Calculated properties

We ran r2SCAN meta-GGA on C1 N2 Ta1 W2 (space group Amm2, no. 38) and found that its average volume per atom is 11 A^3/atom.

When Mg1 O2 Zn1 (space group Cm, no. 8) is calculated with DFT-LDA, the average volume per atom is 12 A^3/atom.